Calculated properties

## Sn3Te [P4/mmm, No. 123]
r²SCAN+rVV10 results
V/N: 29.5 A^3/atom

## CsTaF6 [R-3]
r²SCAN+rVV10 results
V/N: 17.2 A^3/atom

## BiGeSbO6 [P312]
r2SCAN results
V/N: 12.7 A^3/atom

## Ac3AsS3 [R3c, No. 161]
r2SCAN results
V/N: 27.6 A^3/atom